| Crystal | System | Theory | Remark | Result |
|---|---|---|---|---|
| complex of Rh(C₂H₅)(CO)₂ with Zn(C₂H₅)Cl formed when RhCl(CO)₂ and Zn(C₂H₅)₂ exchange ligands in the gas phase | spin singlet | PBE0-D3(BJ)//ωB97X-D3(BJ) | not checked against measurements | ΔH_298 with respect to the isolated reactants -160.0 kJ/mol |
| atomic Cl adlayer on Al/Ir-terminated IrAl(110) | surface cell area 1.02 nm² | optB88-vdW//rev-vdW-DF2 | not checked against measurements; the surface itself rearranges | mean reaction energy per adsorbate for forming the adlayer from Cl₂(g), at 9.8 nm⁻² -1.72 eV |
| a-Al₂O₃ with a surface OH coverage of 7.2 per nm² | reaction O-H* + GaCl3 → O-GaCl2* + HCl at a full inhibitor layer of (dimethylamino)trimethylsilane (bound by SiMe3(NMe2) + H* → SiC3H9* + C2H7N; 2.7 per nm²), 1.11 nm² supercell | rev-vdW-DF2//r2SCAN+rVV10 | not checked against measurements; one patch of a glass that a learned potential made; the slab has a lower form | transition-state energy relative to the separated reactants 0.14 eV; transition-state energy relative to the adsorbed state 1.19 eV; TS energy on the inhibited surface relative to that on the uninhibited surface, each at its best site 0.80 eV; reaction energy from the separated reactants to the adsorbed products -0.31 eV; reaction energy from the separated reactants to the separated products 0.00 eV |
| initially bare Pt(111), after adsorbing 7.5 O per nm² | 0.80 nm² cell | rev-vdW-DF2//r2SCAN+rVV10 | a rebuilt layer, which a real surface needn't reach; r2SCAN+rVV10 missed its lab check on level shifts; r2SCAN+rVV10's magnetism here may be an artefact | E_vac − EF 6.32 eV; Δφ vs. the unmodified surface 0.39 eV |
| CF3COOH adsorbed on bare Rh(111) | coverage 1.01 per nm², intact | vdW-DF2 | - | closest bonding distance of adsorbate C to surface Rh 2.15 Å |
| isolated neutral Ni–Bi atom pair | lowest potential curve found, separated-atom asymptote set to zero | scalar-relativistic PBE0 | not checked against measurements; lacks spin-orbit coupling, which matters here | V(r = 1 Å) 196.4 eV; V(r = 1.1 Å) 123.4 eV; V(r = 1.2 Å) 77.78 eV; V(r = 1.3 Å) 49.12 eV; V(r = 1.4 Å) 30.95 eV; V(r = 1.5 Å) 19.36 eV |
| gas-phase reaction Ti(NMe2)3(OiPr) → Ti(NMe2)2(OiPr) + NMe2 | - | a collision-limit estimate on ωB97M(2)//PBE0-D3(BJ) | not checked against measurements | log10(k∞,max/s⁻¹) at 200 °C -16.4; log10(k∞,max/s⁻¹) at 300 °C -10.0; log10(k∞,max/s⁻¹) at 400 °C -5.5 |
| melt-quenched amorphous InGaZnO₄ (quench rate 270 K/ps) | O atom (bonded to 2 In, 1 Ga and 1 Zn; 3.72 Å from the defect) at interstitial H (charge +1; as a hydroxyl; nearest metals Zn at 2.4 Å, Zn at 2.6 Å, In at 2.7 Å, Ga at 3.0 Å and In at 3.0 Å) | HSE06 on r2SCAN geometries | such values missed their lab check; a learned potential made the glass; includes a lasting rearrangement of the glass | ¹⁷O NMR quadrupolar coupling parameter C_Q 1.92 MHz |